Calculated properties

Q: What does r2SCAN+D3(BJ) give for Cd4TeSSe2 (Pm, monoclinic) (remark: doubtful: it includes the strain energy of another functional's geometry)?
A: The energy relative to the composition-weighted average of Cd2SSe and Cd2TeSe in their R3m forms is 9.885 meV per atom.